Lu4Pr2O9 in No. 8 by HSE (remark: 4f levels left out) → calculated VBM–CBM gap 4.91 eV
MnRb2Br4 in No. 139 by r2SCAN+U+rVV10 → calculated VBM–CBM gap 3.99 eV
K4CO5 in No. 2 by r²SCAN → calculated VBM–CBM gap 2.71 eV
alpha-NiAs2 by r²SCAN → calculated VBM–CBM gap 0.00 eV [experiment: NiAs2 (β, rammelsbergite, marcasite type, Pnnm): band gap = 0.05 eV (ceramic, approximate thermal gap from 400-500 K data, sintered sample, resistivity versus temperature)]
ScP3O9 in No. 9 by DD-r2SCANH → calculated VBM–CBM gap 10.12 eV
AlCuSrS3 in No. 63 by HSE → calculated VBM–CBM gap 1.98 eV
K2AgCuF6 in P21/c by r²SCAN → calculated VBM–CBM gap 0.39 eV
AgTl2BSe4 in No. 8 by r2SCAN+rVV10 → calculated VBM–CBM gap 0.89 eV
Sn2YCsS6 in No. 193 by GGA-PBE → calculated VBM–CBM gap 1.68 eV
RbCl3 in No. 205 by r²SCAN → calculated VBM–CBM gap 3.03 eV
Be2Cu2Co in No. 139 by r²SCAN → calculated VBM–CBM gap 0.00 eV
Na2FeC2O6 in No. 148 by HSE → calculated VBM–CBM gap 3.82 eV
VRuF6 in No. 148 by r2SCAN+rVV10 → calculated VBM–CBM gap 0.42 eV
KRuBr6 in F-43m by r²SCAN → calculated VBM–CBM gap 0.17 eV
CaRbCl3 in No. 167 by r2SCAN+rVV10 → calculated VBM–CBM gap 5.96 eV
FeMgNaF6 in No. 51 by r2SCAN+U → calculated VBM–CBM gap 3.93 eV
ThRaBr6 in No. 67 by HSE → calculated VBM–CBM gap 4.26 eV
CsCl-type InLa in No. 221 by GGA-PBE → calculated VBM–CBM gap 0.00 eV
NbZrC2 in No. 166 by GGA-PBE → calculated VBM–CBM gap 0.00 eV
Hf2Re2SiH5 in P4/nmm by r²SCAN → calculated VBM–CBM gap 0.00 eV
CsAuO2 in Cmcm, start: r²SCAN by GW (G0W0@r2SCAN) → calculated VBM–CBM gap 4.04 eV
K2Hg3S4 in Ibam by HSE → calculated VBM–CBM gap 2.59 eV
TaLaBa2O6 in No. 148 by HSE → calculated VBM–CBM gap 5.19 eV
FeTlBr4 in No. 52 by r2SCAN+rVV10 → calculated VBM–CBM gap 1.67 eV
ZnPdPt2O6 in Cmmm by HSE → calculated VBM–CBM gap 2.18 eV
K2NaN3O9 in No. 144 by r2SCANh → calculated VBM–CBM gap 4.70 eV
α-FeSO4 by GGA-PBE → calculated VBM–CBM gap 0.21 eV
Ir2TmLi6 in No. 164 by GGA-PBE (remark: 4f levels left out) → calculated VBM–CBM gap 0.00 eV
InLuRb2Br6 in No. 7 by r2SCAN+rVV10 → calculated VBM–CBM gap 3.78 eV
ReO3-type AlF3 by r²SCAN → calculated VBM–CBM gap 8.60 eV [experiment: AlF3 (R-3c): band gap = 11.0 eV (approximate value)]
fergusonite NbLuO4 by HSE06 with spin-orbit coupling → calculated VBM–CBM gap 5.21 eV
AuCd in P2221 by r²SCAN → calculated VBM–CBM gap 0.00 eV